Computed values

We ran hybrid DFT (HSE06) on SrLiAs [P-6m2] (at the lattice parameters of LiSrP) and found that its calculated direct band gap is 1.633 eV.
When Y4AsP2Te [Cmmm] (at the lattice parameters of Sc4AsP2Te) is calculated with DFT (LDA), the calculated band gap is 0.0 eV.
When iodine monobromide (IBr) [Cmcm] is calculated with HSE06+D3, the lowest optical phonon frequency at Γ (imaginary shown as negative) is 23.87 cm⁻¹.
When PbZrO4 [I-4m2] is calculated with RPA@r2SCAN, the enthalpy of formation is -2.2 eV/atom.